Computed values

La2Si2O7 in P2_1/m ((001)-plane biaxial strain: +0.5%) was studied in DFT-r2SCAN, where its d_max from Si to its first coordination shell equals 1.678 Å. Within DFT-PBEsol, WTi3Si4 in Pmm2 ((010)-plane biaxial strain: -0.5%) is found to have a d_max from Si to its first coordination shell of 2.957 Å and a (010) out-of-plane strain of 0.346 %. Within DFT-PBEsol, PtNiSi2 in Pmn2_1 (uniaxially strained by -1.2% along [100]) is found to have a d_max from Si to its first coordination shell of 2.720 Å and a mean transverse normal strain of 0.461 %. SnSi4C in Cm ((010)-plane biaxial strain: -2.25%) was studied in DFT-PBE, where its d_max from Si to its first coordination shell equals 2.545 Å and its (010) out-of-plane strain equals 1.399 %. Na2ZnSiO4 in Pc ((001)-plane biaxial strain: -2.4%) was studied in DFT-r2SCAN, where its d_max from Si to its first coordination shell equals 1.641 Å and its (001) out-of-plane strain equals 2.870 %. Sn2Pb3Si3 in Pm (-2.4% biaxial strain in the (001) plane) was studied in DFT-PBE, where its d_max from Si to its first coordination shell equals 2.767 Å and its (001) out-of-plane strain equals 2.438 %. NiSi in Pmmn (-0.75% uniaxial strain along [100]) was studied in DFT-r2SCAN, where its d_max from Si to its first coordination shell equals 2.370 Å and its mean transverse normal strain equals 0.256 %. Sc2GeSiO7 in Cm ((010)-plane biaxial strain: +0.8%) was studied in DFT-PBE, where its d_max from Si to its first coordination shell equals 1.667 Å and its (010) out-of-plane strain equals -0.851 %. RuNiGeSi in Pm ((001)-plane biaxial strain: -1%) was studied in DFT-PBE, where its d_max from Si to its first coordination shell equals 2.699 Å and its (001) out-of-plane strain equals 0.877 %. GeSi2N4 in Pm ((100)-plane biaxial strain: -3.6%) was studied in DFT (LDA), where its d_max from Si to its first coordination shell equals 1.744 Å and its (100) out-of-plane strain equals 2.793 %. ZrPtSi2 in Pmn2_1 ((001)-plane biaxial strain: +1.2%) was studied in DFT-PBEsol, where its d_max from Si to its first coordination shell equals 2.931 Å and its (001) out-of-plane strain equals -1.051 %. Within DFT-PBE, TbNi4Si in Cmmm ((001)-plane biaxial strain: -0.5%) is found to have a d_max from Si to its first coordination shell of 2.394 Å and a (001) out-of-plane strain of 0.365 %. Within DFT-PBE, Sn2PbSi in Pmm2 ((001)-plane biaxial strain: -0.75%) is found to have a d_max from Si to its first coordination shell of 2.745 Å and a (001) out-of-plane strain of 0.749 %. Within DFT-PBE, ZrTi3Si4 in Pm (-3% biaxial strain in the (001) plane) is found to have a d_max from Si to its first coordination shell of 2.885 Å and a (001) out-of-plane strain of 2.865 %. Within DFT-PBEsol, HfTi2Ni2Si3 in Pm ((001)-plane biaxial strain: +1%) is found to have a d_max from Si to its first coordination shell of 2.863 Å and a (001) out-of-plane strain of -1.686 %. TiHf2NbSi4 in Pmmm ((100)-plane biaxial strain: +1.6%) was studied in DFT-PBEsol, where its d_max from Si to its first coordination shell equals 3.061 Å and its (100) out-of-plane strain equals -1.400 %.